Computed values

Al5NbTi2 (I4/mmm) was studied in LDA, where its cell volume per atom equals 15.3 Å3/atom.

WMoLa2N6 (Pm) was studied in SevenNet-l3i5 (machine-learned potential) (remark: doubtful), where its cell volume per atom equals 13.6 Å3/atom.

Within PBEsol, Pb2Sn2S3Se (R-3m) (-4.5% uniaxial strain along [0001]) is found to have a cell volume per atom of 25.0 Å3/atom.

Within MS2, Al5GaPAs5 (P3m1) is found to have a cell volume per atom of 22.5 Å3/atom.

WTi2C2 (R3m) was studied in optB88-vdW, where its cell volume per atom equals 11.7 Å3/atom.

ZnN2F2 (C2/m) (at 0.5 GPa) was studied in rVV10, where its cell volume per atom equals 13.8 Å3/atom.

AlTaNb6 (Cmmm) was studied in PBEsol, where its cell volume per atom equals 17.3 Å3/atom.

Within r2SCAN+D3(BJ), 1T-HfS2 (P-3m1) ([11-20] axis strained uniaxially by +0.75%) is found to have a cell volume per atom of 22.3 Å3/atom.